r2SCAN meta-GGA run on V_O–F complex near the a-HfO2/a-Al2O3 interface, depth in a-HfO2 = 0.9 Å, relative to interface 1 (remark: one site in one model; shallow levels aren't counted) finished: charge state stable throughout the band gap of amorphous HfO2 = 1 e